Calculated properties

At the r²SCAN level, an In atom (with a share of the trapped electrons; neighbours O at 2.03, 2.13, 2.44 and 2.56 Å; nearest metal In at 2.98 Å; 3.06 Å from the defect) at interstitial H (charge -1; as a hydroxyl; nearest metals Zn at 2.4 Å, Zn at 2.4 Å, Zn at 2.4 Å, Zn at 2.9 Å and Zn at 3.0 Å) in amorphous InGaZnO4 (remark: not checked against measurements; a learned potential made the glass; metals trap two of the electrons, and in HSE06 such forms are almost never as stable as charge +1; includes a lasting rearrangement of the glass; without the cell's charged background, about 0.2 eV higher per unit of positive charge; with the core hole its sign may differ) shows a ΔE_B(In 1s, initial state) with respect to the pristine-film In average of 0.03 eV and a defect-induced initial-state shift in the In 1s binding energy of the same atom of 0.10 eV.
At the ωB97M-V//r²SCAN+rVV10 level, atomic Cl adsorbed on α-cristobalite SiO2(101) with 2.4 OSiMe3 and 2.4 OH per nm² (coverage 0.61 per nm², reacted: on 1 Si, CH3 came loose from the slab, and in the surface 1 Si-C bond opened) (remark: not checked against measurements; one of several forms of this termination; other products may be lower) shows a ΔE_ads, reactive, from the gas phase (exothermic < 0) of -1.20 eV.